DFT results

| crystal | system | theory | remark | net growth per cycle (GPC) of Rh at 400 °C [atoms/nm²] |
|---|---|---|---|---|
| thermal atomic layer deposition of Rh on Rh(111) using [RhCl(PF₃)₂]2 and Si₂H₆ | doses: 10 Pa for 2 s then 100 Pa for 10 s, with 5 s purges | a mean-field microkinetic model on r²SCAN+rVV10//rev-vdW-DF2 (worse than guessing on published processes) | this model missed its lab check; some by-products' volatility is assumed; the slab's lower magnetic state isn't used; unlimited, CVD-like growth from an endless supply of gas, with solid Rh2P favoured | 35 |